PBEsol run on scandium indium nitride (Sc3InN4) (R-3m, rhombohedral) finished: calculated largest spacing between adjacent energy levels near the Fermi level = 0.576 eV, calculated occupied-unoccupied gap = 0.576 eV